ScZn₂Al intermetallic in P4/mmm, No. 123 was studied in r2SCAN, where its plasma frequency ω_p equals 6.22 eV, its Fermi velocity v_F (rms) equals 6.44 ×10⁵ m/s, its product of electrical resistivity ρ and carrier mean free path λ equals 8.94 ×10⁻¹⁶ Ω m², its minimum plasma energy ħω_p equals 5.98 eV, its maximum plasma frequency equals 6.69 eV and its resistivity scaling figure of merit ρλ for the best axis equals 7.58 ×10⁻¹⁶ Ω m².